DFT results

1. Zn2Sn in Fm-3m: PBEsol density of states N(E) averaged over approximately E_F ± 0.2 eV 0.268 states/eV per atom, mean Fermi velocity ⟨v_F⟩ 11.30 10⁵ m/s, c11 56.79 GPa, c12 58.57 GPa, c44 2.86 GPa
2. Ga2AuMgBa in Imm2: PBEsol density of states N(E) averaged over approximately E_F ± 0.2 eV 0.490 states/eV per atom, Voigt–Reuss–Hill shear modulus 27.63 GPa, E_VRH 71.18 GPa, unscreened plasma energy averaged over polarisation directions 4.325 eV, directionally averaged resistivity–mean free path product 16.81 10⁻¹⁶ Ω m², Poisson's ratio (Hill) 0.288
3. Al2Ru3W in P4/mmm, +2% (100) biaxial strain: vdW-DF3-opt1 density of states N(E) averaged over approximately E_F ± 0.2 eV 0.536 states/eV per atom
4. NiPd2Ta in P4/mmm: WC density of states N(E) averaged over approximately E_F ± 0.2 eV 1.698 states/eV per atom, mean Fermi velocity ⟨v_F⟩ 1.830 10⁵ m/s, largest atomic spin magnetic moment 0.000 μB, spin polarization near the Fermi level 16.52 %